DFT results

| Compound | Symmetry | System | Method | Remark | Result |
|---|---|---|---|---|---|
| SnGeSi$_{2}$O$_{8}$ | P3 | +1.6% biaxial strain in the (0001) plane | GLLB-SC | - | m$_{h}$* (harmonic average over directions) 3.894 m0 |
| CdZnS2 | P3m1 | - | PBE+U | - | m$_{h}$* (harmonic average over directions) 0.470 m0 |
| SnGeSe$_{2}$ | - | 2D sheet, +1.2% biaxial strain in its plane | LDA | - | m$_{h}$* (harmonic average over directions) 0.206 m0; total energy per atom referenced to zero strain 2.233 meV atom⁻¹; mean in-plane 2D stress (positive = tensile) 1.446 N/m |
| Zn$_{2}$InSc$_{3}$O$_{8}$ | R$\bar{3}$m | - | PBEsol | doubtful | m$_{h}$* (harmonic average over directions) 1.602 m0 |
| Ga2AlN3 | P63mc | - | RPBE | - | m$_{h}$* (harmonic average over directions) 0.608 m0 |
| GaScO3 | R3c | -1.6% uniaxial strain along [11-20] | PBE | doubtful | m$_{h}$* (harmonic average over directions) 1.855 m0 |
| Pb$_{2}$NiWO$_{6}$ | Fm$\bar{3}$m | -1% uniaxial strain along [001] | r2SCAN | doubtful | m$_{h}$* (harmonic average over directions) 0.709 m0 |
| CsRb3Se6 | Cm | -3% biaxial strain in the (001) plane | PBEsol | - | m$_{h}$* (harmonic average over directions) 1.292 m0; total energy per atom referenced to zero strain 6.637 meV atom⁻¹; mean in-plane stress σ$_{∥}$ (positive = tensile) -1.062 GPa |
| W$_{4}$SeS$_{7}$ | Cm | -1% biaxial strain in the (100) plane | optB88-vdW | - | m$_{h}$* (harmonic average over directions) 0.738 m0 |
| Y$_{2}$Ga$_{2}$AlInN$_{6}$ | P1 | +0.8% biaxial strain in the (001) plane | r2SCAN | - | m$_{h}$* (harmonic average over directions) 1.518 m0 |
| LaLuY$_{2}$O$_{6}$ | Pm | - | PBEsol | doubtful | m$_{h}$* (harmonic average over directions) 1.069 m0 |
| CrTaO$_{4}$ | Pmn2$_{1}$ | - | r2SCAN | - | m$_{h}$* (harmonic average over directions) 2.582 m0; max. atomic spin moment m$_{s}$ 2.341 μ_B |
| InGa$_{2}$N$_{3}$ | R3 | - | PBEsol | - | m$_{h}$* (harmonic average over directions) 0.280 m0 |
| W$_{3}$MoSe$_{5}$Te$_{3}$ | Pm | +5.4% shear strain between [010] and [001] | PBE | doubtful | m$_{h}$* (harmonic average over directions) 1.038 m0 |
| MgZn2O3 | C2/m | +0.75% biaxial strain in the (001) plane | PBEsol | doubtful | m$_{h}$* (harmonic average over directions) 1.674 m0 |
| W3MoO12 | P4mm | - | WC | doubtful | m$_{h}$* (harmonic average over directions) 1.665 m0 |
| CsFeS$_{2}$ | Immm | - | r²SCAN+rVV10 | - | m$_{h}$* (harmonic average over directions) 1.317 m0; max. atomic spin moment m$_{s}$ 3.266 μ_B |
| Al2LuO6Y | P-3m1 | - | LDA | - | m$_{h}$* (harmonic average over directions) 1.272 m0 |
| Pb$_{2}$AlNbO$_{6}$ | P4/mmm | - | PBEsol | - | m$_{h}$* (harmonic average over directions) 0.444 m0 |
| alpha-LiAlO$_{2}$ | R$\bar{3}$m | - | PBEsol | doubtful | m$_{h}$* (harmonic average over directions) 1.712 m0 |
| Sr2TiGeO6 | I4/m | on the lattice of Sr2TiPbO6 | PBEsol | doubtful | m$_{h}$* (harmonic average over directions) 1.170 m0 |
| PtPdF$_{8}$ | C2 | - | PBEsol | doubtful | m$_{h}$* (harmonic average over directions) 3.345 m0 |
| β-Ge$_{3}$N$_{4}$ | - | - | LDA | - | m$_{h}$* (harmonic average over directions) 1.764 m0 |
| Mg4CBr4 | I4/mmm | at 1.5 GPa | GLLB-SC | doubtful | m$_{h}$* (harmonic average over directions) 0.683 m0 |
| Ga2CS | R3m | - | PBE | - | m$_{h}$* (harmonic average over directions) 0.288 m0; G$_{VRH}$ 49.58 GPa; Young's modulus (Voigt–Reuss–Hill average) 121.9 GPa; elastic tensor component C$_{11}$ 202.1 GPa; elastic tensor component C$_{12}$ 52.70 GPa |
| RbZn$_{2}$BO$_{3}$H$_{2}$ | R32 | - | PBE | - | m$_{h}$* (harmonic average over directions) 3.715 m0 |
| Ta$_{2}$O$_{5}$ | Cmmm | -1.5% biaxial strain in the (010) plane, other dimensions held | PBEsol | - | m$_{h}$* (harmonic average over directions) 1.984 m0; total energy per atom referenced to zero strain 12.21 meV atom⁻¹; mean in-plane stress σ$_{∥}$ (positive = tensile) -9.786 GPa |
| SnGe$_{3}$O$_{8}$ | Cmmm | - | PBEsol | - | m$_{h}$* (harmonic average over directions) 1.408 m0 |
| AlB7As8 | Fmm2 | - | rev-vdW-DF2 | doubtful | m$_{h}$* (harmonic average over directions) 0.417 m0 |
| ScTaO$_{4}$ | P2$_{1}$ | - | r2SCAN | doubtful | m$_{h}$* (harmonic average over directions) 3.305 m0 |
| Hf$_{2}$Zr$_{3}$O$_{10}$ | I4/mmm | +2.25% biaxial strain in the (001) plane, other dimensions held | PBE | - | m$_{h}$* (harmonic average over directions) 0.714 m0; total energy per atom referenced to zero strain 20.30 meV atom⁻¹; mean in-plane stress σ$_{∥}$ (positive = tensile) 12.89 GPa |
| LiInSi$_{2}$O$_{6}$ | Pmm2 | - | PBEsol | doubtful | m$_{h}$* (harmonic average over directions) 1.465 m0 |